{"formula": "perovskite F₃KMg", "sg": "Pm-3m", "xc": "HSEsol", "remark": "the highest polar mode's", "zone-center TO phonon frequency [cm⁻¹]": 477}